Compound & Space group & System & Functional & Remark & Result \\
\hline
Cr on W's site in free-standing monolayer 2H-WS2 & - & - & rev-vdW-DF2 & - & most stable charge state for E$_{F}$ at midgap 0.00 e \\
clean (0001) facet of Ru & - & full inhibitor layer of hexafluoroacetylacetone (enol) (bound by Hhfac → C5HO2F6* + ½ H2), surface cell area 1.57 nm², 2.5 molecules nm⁻² & r2SCAN+rVV10 & - & maximum pinhole diameter after loss of the most weakly bound molecule 3.4 Å; covered area fraction (van der Waals spheres) 0.97; maximum gap diameter, d$_{max}$ 0.8 Å; ⟨z$_{top}$⟩ of the adsorbed molecules relative to the surface 4.5 Å \\
loss of one F atom from adsorbed SiFCH₃ to the surface, forming SiCH₃* and F*, on Si-terminated CoSi₂(111) & - & - & r2SCAN+rVV10//rev-vdW-DF2 & not checked against measurements & energy of reaction with all species adsorbed separately 0.00 eV \\
α-cristobalite SiO2(101) with 4.9 single silanols per nm² & - & band of the C-H stretch of CH bonded to two C and Hf (5 modes per cell) at the reacting site after the step O-H* + HfCp(NMe2)3 → O-Hf(C5H5)(NMe2)2* + HNMe2, 1.6 nm² cell & r2SCAN+rVV10 & such values missed their lab check in r2SCAN+rVV10; the product may have lower forms & ω$_{harm}$ (lowest mode of the band) 3202 cm^-1; ω$_{harm}$ (highest mode of the band) 3233 cm^-1; harmonic wavenumber for polarization perpendicular to the surface 3230 cm^-1; harmonic frequency ω as probed by a surface-parallel IR field 3225 cm^-1 \\
wurtzite AlN with B on 25% of the cation sites, with the dopants filling whole columns along c & - & stress-free, Al36B12N48 cell & DFT-r2SCAN & the same calculation in r2SCAN+rVV10 missed its lab check & electromechanical coupling coefficient k_t² 3.6 % \\
amorphous As2Se3 & - & reaction As-Se + H2O → As-OH + H-Se of one molecule with one As-Se bond, at one 2.4 Å bond picked as typical, with the attacked As bonded to 3 Se, and the leaving Se to 1 Se and 1 As at an angle of 97° to the bond, in the product & r2SCAN+rVV10 & a learned potential made the glass & As–Se distance (attacked atom to leaving atom) 3.15 Å; separation between the As under attack and the incoming molecule's O 1.81 Å; O–H distance (O from the molecule, H the transferred atom) 3.15 Å; d(Se_leaving–H_transferred) 1.48 Å \\
the reaction N2H4* → NH2NH* + H* on Mo(110) precovered with 1.1 PhEt per nm² & - & 1.75 nm² cell, PhEt: ethylbenzene & RPBE//rev-vdW-DF2 & - & E$_{a}$ from the adsorbed reactant 0.60 eV; activation energy of the reverse reaction from the separately adsorbed products 1.77 eV \\
gas-phase dissociation MoCp2(OMe)⁻ → MoCp(OMe) + Cp⁻ & - & - & ωB97M-V//ωB97X-D3(BJ) & not checked against measurements & dissociation energy at 0 K 2.23 eV \\
rock-salt YP & Fm-3m, cubic & relaxed using the r2SCAN functional & DFT-HSE06 & its Fermi surface is small, so slight doping could change this greatly & product of bulk resistivity and electron mean free path, ρ₀λ, for constant mean free path 156 ×10⁻¹⁶ Ω m² \\
interstitial carbon close to the interface of SiO$_{2}$ with the (11-20) face of 4H-SiC & - & 6.4 Å into the 4H-SiC from interface 1, bonded to 1 C + 2 Si at charge +2, bonded to 1 C + 3 Si at charge -2 & DFT-r2SCAN & one site in one model; shallow levels aren't counted & stable charge state at the VBM of 4H-SiC 2 e; stable charge state for E$_{F}$ at the 4H-SiC conduction band minimum -2 e \\
initially bare amorphous InGaZnO4, after adsorbing 12.0 HCl per nm² & - & removal of one surface atom as H2O(g), 1.16 nm² cell & rev-vdW-DF2//r2SCAN+rVV10 & not checked against measurements; a rebuilt layer, which a real surface needn't reach; an upper bound; one patch of a glass that a learned potential made & lowest removal energy found among the sites, with any ligands supplied by the surface 1.26 eV \\
8-cation-layer unsupported (100) slab of polar Pmn2_1 HfO$_{2}$ & - & clean slab, indexed to a 3.4 × 5.1 × 3.8 Å bulk cell & r2SCAN+rVV10 & the same calculation in HSE06 missed its lab check; the k-mesh can miss a band edge & ionisation energy from the bulk band edge (mean of both faces) 5.75 eV \\
wurtzite InN & P63mc & vacancy on N's site, charge +3, no free-carrier scattering, 1e20 defects/cm³ & HSE06 (partly with r2SCAN force constants) + T-matrix and Boltzmann transport & the same calculation in r2SCAN missed its lab check on dopants that give free carriers; the defect's scattering is probably a little low; a lower structure may have been missed; this charge state may not be the stable one & lattice thermal conductivity perpendicular to the c axis at room temperature 43.2 W/mK; κ$_{L}$ ∥ c at room temperature 45.5 W/mK \\
Ir(111)-(2×2)-O (θ = 1/4, fcc sites) & - & Si atom (bonded to 3 H and N; one of 3 alike) of intact adsorbed trisilylamine, surface coverage 0.98 nm⁻² & r2SCAN+rVV10 & at best metastable, as a reacted form is lower & smallest bonded Si–H distance 1.47 Å; longest Si-H bond distance 1.49 Å; bond length d(Si-N) 1.81 Å; height along the surface normal, measured from the adsorbate-free slab's topmost heavy atom 2.0 Å \\
non-crystalline In–Ga–Zn oxide with [In]:[Ga]:[Zn] = 2:2:1 & - & O atom (bonded to 1 In, 1 Ga and 1 Zn at 1.83 to 2.18 Å), pristine structure from quench run 8 & DFT-r2SCAN & such values missed their lab check; a learned potential made the glass; the sign means little, as η is near 1 & ¹⁷O quadrupolar coupling constant C_Q -3.01 MHz; η$_{Q}$ 0.90 \\
non-crystalline In–Ga–Zn oxide with [In]:[Ga]:[Zn] = 1:1:2 & - & Ga atom (bonded to 4 O; 3.72 Å from the defect) at an O vacancy holding one H (charge -1; as H on metal; the missing O was bonded to 1 In and 2 Zn; nearest metals Zn at 1.9 Å, Zn at 2.3 Å, Zn at 2.9 Å, In at 2.9 Å and Zn at 3.3 Å) & LAK on r2SCAN geometries & such values missed their lab check; a learned potential made the glass; it may ionize in a larger cell; metals trap two of the electrons, and in HSE06 such forms are almost never as stable as charge +1; includes a lasting rearrangement of the glass & C_Q (e²qQ/h) of ⁷¹Ga 15.4 MHz \\